Calculated properties

formula	symmetry	case	functional	result
NaScAs2O7	C2	+2% biaxial strain in the (001) plane	BLYP	strain energy per atom 3.988 meV per atom; mean biaxial stress (tension positive) 2.252 GPa
orthorhombic Pt<sub>8</sub>TaZr	Cmmm	-	DFT-PBEsol	formation energy per atom -0.37 eV/atom